With DFT-LDA, we obtain for the (001) surface plane of FeAl5 (Pmma, #51) (20.8-Å-thick slab) a work function of 4.38 eV. Calculations on double perovskite Ca2CoTeO6 with PBEsol+DMFT yield a largest lasting moment of a d shell in the paramagnet of 2.857 μB and a largest instantaneous moment of a d shell of 2.884 μB.